Calculated properties

With DFT-r2SCAN, we obtain for the (2 0 -1) surface of monoclinic TaNbO$_5$ (#9) (terminated by a half layer of O over Nb and 2 O, from the bulk band edges) an electron affinity χ of 5.71 eV.
Calculations on the (10-14) surface of rhombohedral AgNi(SO$_4$)$_2$ (#148) (terminated by O over O and O, from the bulk band edges) with DFT-r2SCAN yield an electron affinity χ of 7.59 eV.
Calculations on the (0 0 1) surface of orthorhombic BaYAgSe$_2$S (#63) (terminated by a half layer of BaAgS over Se, from the bulk band edges) with r2SCAN+rVV10 yield an electron affinity χ of 2.82 eV.
Calculations on the (1 1 0) surface of chalcopyrite BeSiP$_2$ (terminated by BeSiP$_2$ over BeSiP$_2$, from the bulk band edges) with DFT-r2SCAN yield an electron affinity χ of 4.30 eV.
With r2SCAN+U, we obtain for the (0 0 1) surface of monoclinic Fe(BF$_4$)F (#15) (terminated by a half layer of Fe over F, from the bulk band edges) an electron affinity χ of 2.84 eV.
Calculations on the (001) surface of Hf3GeO8 (I-42m) (ending in 2 O over HfGe, from the bulk band edges) with DFT-r2SCAN yield an electron affinity χ of 2.79 eV.
Calculations on the (10-10) surface of trigonal CaCd$_2$P$_2$ (#164) (terminated by a half layer of Ca over CdP, from the bulk band edges) with DFT-HSE06 yield an electron affinity χ of 1.85 eV.
With DFT-r2SCAN, we obtain for the (1 0 1) surface of tetragonal ZnGa$_2$GeN$_4$ (#121) (terminated by a half layer of Zn over N, from the bulk band edges) an electron affinity χ of 3.92 eV.
Calculations on the (110) surface of Zn4B6O13 (I-43m) (ending in half a plane of Zn over 2 O, from the bulk band edges) with DFT-r2SCAN yield an electron affinity χ of 3.02 eV.
Calculations on the (001) surface of NdBi2O4Cl (P4/mmm) (ending in half a plane of Cl over Bi, from the bulk band edges) with DFT-r2SCAN (remark: 4f levels left out) yield an electron affinity χ of 5.35 eV.
Calculations on the (1 1 1) surface of tetragonal Ca$_3$MgTe$_4$ (#123) (terminated by a half layer of MgTe over CaTe, from the bulk band edges) with r2SCAN+rVV10 yield an electron affinity χ of 2.97 eV.
Calculations on the (101) surface of anti-Ruddlesden–Popper Ba4As2O (I4/mmm) (ending in BaO over Ba, from the bulk band edges) with r2SCAN+rVV10 yield an electron affinity χ of 1.20 eV.